Computed values

[r2SCAN+rVV10] HgGeF6 in R-3: CBM effective mass = 0.54 mₑ
[hybrid DFT (HSE06)] Ag5Sn in C2, -1% biaxial strain in the (100) plane: calculated band-gap energy = 0.0 eV
[SevenNet-l3i5 (machine-learned potential)] V4GaSi in P4/mmm: formation energy = -0.3 eV per atom
[DFT (r2SCAN)] HfSn3O8 in P-4m2, under uniaxial strain of -1.5% in the [001] direction: static ε_r = 10
[DFT (r2SCAN)] AgCuIn2Bi2 in F222: cell length a = 5.623 Å, b-axis lattice constant = 9.856 Å, cell length c = 10.23 Å, theoretical density = 9.591 g/cm³, mean nearest-neighbour (NN) spacing = 2.941 Å
[DFT (LDA)] Zr3FeZn2 in P4/mmm: density of states N(E) averaged over approximately E_F ± 0.2 eV = 0.601 states/eV per atom, spin polarization around the Fermi energy = 14.84 %, maximum atom-resolved spin moment = 0.774 μB
[Stillinger-Weber (force field)] CdZnSSe in P3m1, -1.6% biaxial strain in the (0001) plane: strain energy = 5.185 meV atom⁻¹, average in-plane stress (tensile positive) = -2.186 GPa
[HSE03] Ni2B (dinickel boride) in I4/mcm, (001) in-plane biaxial strain of -2%: calculated band-gap energy = 0.0 eV; vs experimental value: unstrained Ni2B (I4/mcm): band gap 0 eV (metallic, no gap)
[DFT-PBEsol] BiScF6 in R-3: elastic stiffness coefficient c33 = 34.32 GPa, elastic stiffness coefficient c44 = 18.04 GPa, ν (Hill average) = -0.068, aggregate compressional wave velocity V_P = 2.568 km/s, transverse sound velocity v_t of the polycrystalline aggregate = 1.872 km/s, elastic-constant Debye temperature T_D = 225.4 K
[DFT (LDA)] In4BiSb3 in P-43m, +2.4% uniaxial strain along [001]: mean atomic volume = 35 Å³/atom
[DFT-PBEsol] PtO (platinum(II) oxide) in P4_2/mmc: compression modulus = 215 GPa
[hybrid DFT (HSE06)] CaTi2O4-type magnesium aluminate: calculated band-gap energy = 7.2 eV
[DFT (r2SCAN)] TiBiS2 in P-6m2, on the lattice of TiBiSe2: mean nearest-neighbour (NN) spacing = 2.652 Å, mean S-site bond distance (CN = 3) = 2.525 Å
[MN12-SX] SrZrPd2 in P4/mmm, (001) in-plane biaxial strain of -1.5%: calculated band-gap energy = 0.0 eV
[hybrid DFT (HSE06)] TiIrCoGe in I-4m2: mean atomic volume = 13 Å³/atom
[DFT-PBEsol] K2CaSn2S4 in C2/m, +3.6% biaxial strain in the (100) plane (remark: without LO-TO splitting): highest Γ-point phonon frequency = 310 cm^-1
[GLLB-SC] AlB2N3 in P3m1, +1% biaxial strain in the (11-20) plane: calculated band-gap energy = 5.2 eV
[DFT (r2SCAN)] Ta2Co in I4/mcm, (110) in-plane biaxial strain of -1%: lowest optical phonon frequency at Γ (imaginary shown as negative) = 89.18 cm^-1
[DFT-PBEsol] ZnPdP in F-43m: mean atomic volume = 15 Å³/atom
[MACE-MPA-0 (machine-learned potential)] Y2NiIn in P4/mmm: shear modulus (VRH average) = 30.64 GPa, Hill Young's modulus E_H = 79.26 GPa, elastic stiffness coefficient c11 = 103.1 GPa, elastic stiffness coefficient c12 = 38.46 GPa, elastic stiffness coefficient c13 = 50.50 GPa, elastic stiffness coefficient c33 = 90.19 GPa
[DFT (r2SCAN)] MgCdCo2O4 in R3m (remark: not the ground state): mean atomic volume = 13 Å³/atom
[DFT (r2SCAN)] Mg2HfTiO6 in R3, uniaxial strain ∥ [0001]: +1.5%, transverse dimensions constant: calculated band-gap energy = 4.0 eV
[DFT-PBEsol] ScInSe2 in P6_3/mmc: elastic stiffness coefficient c44 = 29.50 GPa, ν (Hill average) = 0.245, aggregate compressional wave velocity V_P = 3.944 km/s, transverse sound velocity v_t of the polycrystalline aggregate = 2.292 km/s, elastic-constant Debye temperature T_D = 262.0 K
[hybrid DFT (HSE06)] IrCu3 in Pm-3m: average v_F = 4.356 10⁵ m/s, shear modulus (VRH average) = 49.42 GPa, Hill Young's modulus E_H = 136.3 GPa, elastic stiffness coefficient c11 = 206.2 GPa, elastic stiffness coefficient c12 = 179.7 GPa, elastic stiffness coefficient c44 = 109.3 GPa